First-principles data

Compound	Symmetry	Case	Method	Remark	Result	measured
NpPt2Ge2 (neptunium platinum germanide)	I4/mmm, no. 139	-	PBEsol+SOC	not the ground state	density of states within about 0.2 eV of the Fermi energy 1.567 states/eV per atom; maximum local spin moment 3.281 Bohr magnetons; maximum absolute local orbital moment 3.170 Bohr magnetons	-
Bi2S2Te	R3m, no. 160	-	rev-vdW-DF2	-	frequency of the lowest Γ-point optical mode (negative values denote imaginary frequencies) 38.81 1/cm	-
Sn5C4O	R-3m, no. 166	-	r²SCAN	-	density of states within about 0.2 eV of the Fermi energy 0.188 states/eV per atom; elastic stiffness constant C11 273.8 GPa; elastic stiffness constant C12 74.85 GPa; elastic stiffness constant C13 53.50 GPa; elastic stiffness constant C33 277.8 GPa; elastic stiffness constant C44 16.55 GPa	-
LaFeCN	P4/nmm, no. 129	-	r²SCAN	-	calculated band-gap energy 0.0 eV	-
NiInSn	F-43m	-	r²SCAN	-	ρ_calc 8.252 g/cm³; mean nearest-neighbour distance 2.673 Å; a 6.173 Å; avg. NN distance at the Ni site (8 neighbors) 2.673 Å	-
CsY2F7 (cesium yttrium fluoride)	Cmmm, no. 65	-	HSE	-	ΔE_f -4.1 eV/atom	-
C5FeO5	C2/c, no. 15	-	HISS	-	calculated direct band gap 5.472 eV	-
intermetallic WCo2Pt	I4/mmm, no. 139	external pressure of 5 GPa	EAM (force field)	doubtful	average volume per atom 13 Å3/atom	-
ordered InAs0.875Sb0.125	R3, no. 146	-1.5% [11-20] uniaxial strain	SevenNet-0 (machine-learned potential)	-	average volume per atom 28 Å3/atom	-
intermetallic WTi8	I4/mmm, no. 139	-	PET-OMat-S (machine-learned potential)	-	frequency of the lowest Γ-point optical mode (negative values denote imaginary frequencies) -90.27 1/cm	-
FeTe (iron telluride)	I4/m, no. 87	-	GGA-PBEsol	-	density of states within about 0.2 eV of the Fermi energy 1.174 states/eV per atom; degree of spin polarisation around E_F -54.98 %; maximum local spin moment 1.794 Bohr magnetons	FeTe (P4/nmm): ordered moment 2.3 μB (for Fe, approximate)
hexagonal La2O2S	-	(0001) in-plane biaxial strain of +4.5%, no out-of-plane cell relaxation	optB86b-vdW	-	strain energy 52.16 meV per atom; average in-plane stress (tensile positive) 8.543 GPa	-
LiLa2FeO6	R-3	+1.5% uniaxial strain along [0001]	LDA+U	not the ground state	magnetic moment 0.3 μ_B/atom	-
intermetallic Hf2NbSn	Cmcm, no. 63	-	HISS	-	average volume per atom 20 Å3/atom	-
Li4UO5	I4/m	+2.25% biaxial strain in the (001) plane, other dimensions held	GGA-PBEsol	without LO-TO splitting	highest optical phonon frequency at Γ 692 1/cm	-
LuYO4 (lutetium yttrium oxide)	Cm, no. 8	-	r²SCAN	-	harmonic mean of the directional hole effective masses 2.071 m_0	-
HfTaNbN3 (hafnium tantalum niobium nitride)	P3m1, no. 156	-	GGA-PBEsol	-	average volume per atom 11 Å3/atom	-
intermetallic Ta5Al	C2/m, no. 12	-	PET-OMat-S (machine-learned potential)	-	ΔE_f -0.1 eV/atom	-
HfTiS3Se	Pm	-	rev-vdW-DF2	-	average volume per atom 21 Å3/atom	-
LiTaSe2 (lithium tantalum selenide)	P63/mmc, no. 194	keeping the LiTaS2 lattice	optB88-vdW	-	frequency of the lowest Γ-point optical mode (negative values denote imaginary frequencies) 58.36 1/cm	-
intermetallic RuCo2CuAl4	R-3m, no. 166	-	rSCAN	-	average volume per atom 12 Å3/atom	-
Hf4Ru3Zn	P4/mmm	-	MACE-MPA-0 (machine-learned potential)	-	average volume per atom 17 Å3/atom	-
intermetallic Ta4TiCrFe2	P4/mmm, no. 123	-	MACE-MPA-0 (machine-learned potential)	-	frequency of the lowest Γ-point optical mode (negative values denote imaginary frequencies) 61.12 1/cm	-
intermetallic Ba2RhPdSn4	Amm2, no. 38	-	vdW-DF-C09	doubtful: the k-mesh, or the interpolation on it, may be too coarse	density of states within about 0.2 eV of the Fermi energy 0.458 states/eV per atom	-